DFT results

r2SCAN+U gives Ta$_{2}$V$_{4}$O$_{9}$ (P$\bar{1}$) a mean free path at which the normalized cumulative κ$_{ph}$ reaches 0.5 at room temperature in r²SCAN+U BTE calculations of 82.2 nm, a Γ$_{4ph}$/Γ$_{total}$ of heat-carrying phonons at room temperature (r2SCAN+U, BTE) of 3.5 % and a fraction of bulk lattice thermal conductivity retained at a grain size of 50 nm (300 K, r2SCAN+U) of 43 %.
r2SCAN+U gives MnPdPt$_{2}$O$_{6}$ (R3) a mean free path at which the normalized cumulative κ$_{ph}$ reaches 0.5 at room temperature in r²SCAN+U BTE calculations of 84.1 nm and a Γ$_{4ph}$/Γ$_{total}$ of heat-carrying phonons at room temperature (r2SCAN+U, BTE) of 5.5 %.
r2SCAN+U gives calcium manganate (CaMnO$_{3}$) (Pnma) a mean free path at which the normalized cumulative κ$_{ph}$ reaches 0.5 at room temperature in r²SCAN+U BTE calculations of 40.5 nm and a Γ$_{4ph}$/Γ$_{total}$ of heat-carrying phonons at room temperature (r2SCAN+U, BTE) of 7.0 %.
r2SCAN+U predicts that ScMoO2 (C2/c) has a mean free path at which the normalized cumulative κ$_{ph}$ reaches 0.5 at room temperature in r²SCAN+U BTE calculations of 87.7 nm and a Γ$_{4ph}$/Γ$_{total}$ of heat-carrying phonons at room temperature (r2SCAN+U, BTE) of 8.0 %.
r2SCAN+U gives monoclinic tungsten dioxide (P2$_{1}$/c) a mean free path at which the normalized cumulative κ$_{ph}$ reaches 0.5 at room temperature in r²SCAN+U BTE calculations of 59.1 nm and a Γ$_{4ph}$/Γ$_{total}$ of heat-carrying phonons at room temperature (r2SCAN+U, BTE) of 3.6 %.
r2SCAN+U predicts that NiSn(BO$_{3}$)$_{2}$ (R$\bar{3}$) has a mean free path at which the normalized cumulative κ$_{ph}$ reaches 0.5 at room temperature in r²SCAN+U BTE calculations of 66.3 nm, a Γ$_{4ph}$/Γ$_{total}$ of heat-carrying phonons at room temperature (r2SCAN+U, BTE) of 3.3 % and an enhancement of lattice thermal conductivity by isotopic purification at room temperature (r2SCAN+U) of 4.3 %.
r2SCAN+U gives BiNiO$_{4}$ (I4$_{1}$md) a mean free path at which the normalized cumulative κ$_{ph}$ reaches 0.5 at room temperature in r²SCAN+U BTE calculations of 36.1 nm, a Γ$_{4ph}$/Γ$_{total}$ of heat-carrying phonons at room temperature (r2SCAN+U, BTE) of 6.0 % and a fraction of bulk lattice thermal conductivity retained at a grain size of 50 nm (300 K, r2SCAN+U) of 56 %.
r2SCAN+U gives bismuth nickelate (BiNiO$_{3}$) (P$\bar{1}$) a mean free path at which the normalized cumulative κ$_{ph}$ reaches 0.5 at room temperature in r²SCAN+U BTE calculations of 42.8 nm and a Γ$_{4ph}$/Γ$_{total}$ of heat-carrying phonons at room temperature (r2SCAN+U, BTE) of 6.4 %.
r2SCAN+U gives TiV$_{3}$O$_{8}$ (P1) a mean free path at which the normalized cumulative κ$_{ph}$ reaches 0.5 at room temperature in r²SCAN+U BTE calculations of 37.8 nm and a Γ$_{4ph}$/Γ$_{total}$ of heat-carrying phonons at room temperature (r2SCAN+U, BTE) of 3.9 %.
r2SCAN+U predicts that copper titanate (CuTiO$_{3}$) (P$\bar{1}$) has a mean free path at which the normalized cumulative κ$_{ph}$ reaches 0.5 at room temperature in r²SCAN+U BTE calculations of 46.0 nm and a Γ$_{4ph}$/Γ$_{total}$ of heat-carrying phonons at room temperature (r2SCAN+U, BTE) of 11.3 %.
r2SCAN+U predicts that Sr$_{2}$Y$_{4}$Cu$_{2}$Fe$_{2}$O$_{13}$ (C2/c) has a mean free path at which the normalized cumulative κ$_{ph}$ reaches 0.5 at room temperature in r²SCAN+U BTE calculations of 31.5 nm and a Γ$_{4ph}$/Γ$_{total}$ of heat-carrying phonons at room temperature (r2SCAN+U, BTE) of 6.7 %.
r2SCAN+U predicts that Fe$_{4}$O$_{3}$F$_{5}$ (Cmcm) has a mean free path at which the normalized cumulative κ$_{ph}$ reaches 0.5 at room temperature in r²SCAN+U BTE calculations of 18.6 nm, a Γ$_{4ph}$/Γ$_{total}$ of heat-carrying phonons at room temperature (r2SCAN+U, BTE) of 9.1 % and a fraction of bulk lattice thermal conductivity retained at a grain size of 50 nm (300 K, r2SCAN+U) of 70 %.
r2SCAN+U predicts that KFePtO$_{4}$ (P$\bar{1}$) has a mean free path at which the normalized cumulative κ$_{ph}$ reaches 0.5 at room temperature in r²SCAN+U BTE calculations of 37.9 nm and a Γ$_{4ph}$/Γ$_{total}$ of heat-carrying phonons at room temperature (r2SCAN+U, BTE) of 9.1 %.
r2SCAN+U gives NiMnO$_{2}$F$_{2}$ (P2/c) a mean free path at which the normalized cumulative κ$_{ph}$ reaches 0.5 at room temperature in r²SCAN+U BTE calculations of 40.7 nm and a Γ$_{4ph}$/Γ$_{total}$ of heat-carrying phonons at room temperature (r2SCAN+U, BTE) of 4.7 %.
r2SCAN+U gives La3VO6 (Cmc21) a mean free path at which the normalized cumulative κ$_{ph}$ reaches 0.5 at room temperature in r²SCAN+U BTE calculations of 34.6 nm and a Γ$_{4ph}$/Γ$_{total}$ of heat-carrying phonons at room temperature (r2SCAN+U, BTE) of 7.8 %.
r2SCAN+U predicts that Cu$_{2}$ScO$_{4}$ (C2/c) has a mean free path at which the normalized cumulative κ$_{ph}$ reaches 0.5 at room temperature in r²SCAN+U BTE calculations of 44.5 nm and a Γ$_{4ph}$/Γ$_{total}$ of heat-carrying phonons at room temperature (r2SCAN+U, BTE) of 3.1 %.
r2SCAN+U gives Mg$_{2}$FeGaAl$_{2}$O$_{8}$ (P222$_{1}$) a mean free path at which the normalized cumulative κ$_{ph}$ reaches 0.5 at room temperature in r²SCAN+U BTE calculations of 149.4 nm and a Γ$_{4ph}$/Γ$_{total}$ of heat-carrying phonons at room temperature (r2SCAN+U, BTE) of 2.1 %.
r2SCAN+U predicts that TiTaVO$_{6}$ (Pc) has a mean free path at which the normalized cumulative κ$_{ph}$ reaches 0.5 at room temperature in r²SCAN+U BTE calculations of 54.0 nm and a Γ$_{4ph}$/Γ$_{total}$ of heat-carrying phonons at room temperature (r2SCAN+U, BTE) of 4.7 %.
r2SCAN+U predicts that δ-manganese orthogermanate has a mean free path at which the normalized cumulative κ$_{ph}$ reaches 0.5 at room temperature in r²SCAN+U BTE calculations of 20.9 nm and a Γ$_{4ph}$/Γ$_{total}$ of heat-carrying phonons at room temperature (r2SCAN+U, BTE) of 5.0 %.
r2SCAN+U gives BiMnGaO$_{5}$ (P$\bar{1}$) a mean free path at which the normalized cumulative κ$_{ph}$ reaches 0.5 at room temperature in r²SCAN+U BTE calculations of 33.8 nm and a Γ$_{4ph}$/Γ$_{total}$ of heat-carrying phonons at room temperature (r2SCAN+U, BTE) of 12.8 %.
r2SCAN+U gives PbCoSiO$_{4}$ (P2$_{1}$) a mean free path at which the normalized cumulative κ$_{ph}$ reaches 0.5 at room temperature in r²SCAN+U BTE calculations of 21.2 nm and a Γ$_{4ph}$/Γ$_{total}$ of heat-carrying phonons at room temperature (r2SCAN+U, BTE) of 25.4 %.
r2SCAN+U predicts that CuTi$_{2}$O$_{5}$ (C2/c) has a mean free path at which the normalized cumulative κ$_{ph}$ reaches 0.5 at room temperature in r²SCAN+U BTE calculations of 17.3 nm, a Γ$_{4ph}$/Γ$_{total}$ of heat-carrying phonons at room temperature (r2SCAN+U, BTE) of 7.6 % and a κ$_{lat}$/α$_{linear}$ (300 K, r2SCAN+U) of 0.79 MW/m.
r2SCAN+U gives ZrWO$_{4}$ (I4$_{1}$/amd) a mean free path at which the normalized cumulative κ$_{ph}$ reaches 0.5 at room temperature in r²SCAN+U BTE calculations of 30.1 nm and a 4ph share of the scattering rate of heat-carrying phonons (r2SCAN+U, 300 K) of 4 %.
r2SCAN+U predicts that ordered K$_{0.5}$Na$_{0.5}$NiO$_{2}$ (C2/m) has a mean free path at which the normalized cumulative κ$_{ph}$ reaches 0.5 at room temperature in r²SCAN+U BTE calculations of 15.0 nm and a Γ$_{4ph}$/Γ$_{total}$ of heat-carrying phonons at room temperature (r2SCAN+U, BTE) of 8.0 %.